Simulation summary

r2SCAN with HSE06 band edges run on α-Si₃N₄ in P31c, No. 159, interstitial B atom (remark: a lower state may be missing; a charge may not be stable; the host's gap may be too narrow) finished: E(-/2-) - E_VBM = 4.04 eV, E_CBM - E(-/2-) = 2.09 eV, E(2-/3-) - E_VBM = 4.16 eV, E_CBM - E(2-/3-) = 1.97 eV
HSE06 on r2SCAN+rVV10 geometries run on layered hexagonal phase of Al₀.₇₅Sc₀.₂₅N with a gallium cation fraction of 16.7%, constrained to stay flat, Al₂₈Sc₁₂Ga₈N₄₈ SQS supercell, one configuration, coherent with wurtzite (0001) at -3% biaxial strain (remark: not checked against measurements) finished: top of the valence band relative to that in the wurtzite film after aligning at the anion sites = 1.17 eV, conduction band minimum relative to that of the wurtzite film, aligned at the anions = -0.18 eV
r2SCAN+rVV10//rev-vdW-DF2 run on the reaction SiCl2OC(CH3)(CHC(CH3)(O))* → SiClOC(CH3)(CHC(CH3)(O))* + Cl* on Si-terminated CoSi2(111) (remark: not checked against measurements) finished: reaction energy relative to isolated adsorbed species, without coadsorbate interactions = 0.01 eV
r2SCAN ΔSCF on r2SCAN+rVV10 geometries run on a-SiO₂ functionalized with OH at 4.1 groups/nm², O atom (in a molecule with no bond to the surface; bonded to H and C; accepting an H bond from O, donating an H bond to O) of intact adsorbed BuOH, adsorbate coverage of 0.69 per nm² (remark: its lab check passed, but had no case like this; one small patch, and a learned potential made the glass; the surface is metastable, as it has a lower form) finished: O 1s binding energy (referenced to the vacuum level of the adsorbate-free surface, calibrated to one measured line) = 538.46 eV, O 1s core-level shift with respect to the substrate line = 0.26 eV, initial-state O 1s chemical shift referenced to the substrate signal = -0.07 eV, core-hole screening contribution to the O 1s BE shift relative to the substrate signal = 0.33 eV